DFT results

formula; space group; method; lowest optical-branch frequency at the BZ center (negative for an imaginary mode) [1/cm]
Cu4TaHf3; P4/mmm; MACE-MPA-0 (machine-learned potential); 56.34
Al4AuNi7; Pm; EAM (force field); 53.64